trigonal La3AlGa4SnO14 (P3, #143)
functional: HSE06 hybrid DFT
enthalpy of mixing ΔH_mix from the P321 end members La3Ga5SnO14 and La3Al5SnO14: -1.382 meV/atom